DFT results

HSE06 on r²SCAN geometries run on reduced-density amorphous InGaZnO4 (ρ = 5.24 g cm⁻³), O atom (bonded to 1 In, 1 Ga and 1 Zn; 2.07 Å from the defect) at an O vacancy holding two H (charge +2; as one H on metal and a hydroxyl; the missing O was bonded to 2 Ga and 2 Zn; nearest metals Ga at 1.8 Å, Ga at 1.9 Å, Zn at 2.6 Å, Zn at 3.4 Å and Zn at 3.6 Å) (remark: such values missed their lab check; a learned potential made the glass; includes a lasting rearrangement of the glass) finished: C_Q (e²qQ/h) of ¹⁷O = 3.45 MHz